Simulation summary

Compound  Symmetry  Functional  Calculated energy separation between the highest filled and lowest empty states [eV]
ordered In<sub>0.5</sub>Ga<sub>0.375</sub>Al<sub>0.125</sub>As  Pm, No. 6  LDA  0.000